First-principles data

a-Si₃N₄ with 4.3 NH₂/nm² and 4.3 NH/nm², GeCl4 adsorbed, 1.16 nm² cell
functional: r2SCAN+rVV10
remark: includes a surface proton's move; one patch of a glass that a learned potential made; the slab has a lower form
shortest distance from the molecule's Ge to the surface's N: 1.80 Å
shortest distance from the molecule's Cl to the surface's H: 2.24 Å
elongation of the molecule's most stretched Ge-Cl bond on adsorption: 14 %
net Bader charge of the adsorbed molecule: -0.37 e